Calculated properties

* stannite Cu2CdSnSe4 in I-42m: r2SCAN meta-GGA vibrational free energy (50 K) 23 meV/atom, vibrational free energy (100 K) 17 meV/atom, vibrational free energy (200 K) -8 meV/atom, vibrational free energy (298 K) -44 meV/atom, vibrational free energy (600 K) -200 meV/atom, vibrational free energy (1000 K) -466 meV/atom
* Cs2CoSe2 in Ibam: r2SCAN+rVV10 (remark: without LO-TO splitting) highest zone-center phonon frequency 233 cm-1
* TiVN2 in P4/mmm: r2SCAN meta-GGA highest phonon frequency 638 cm-1
* chalcopyrite LiGaTe2 in I-42d: r2SCAN and r2SCAN+rVV10 (remark: signs depend on the cell's orientation) electrons' part of the Pockels coefficient (r63) -4.60 pm/V, electrons' part of the Pockels coefficient (r41) -4.25 pm/V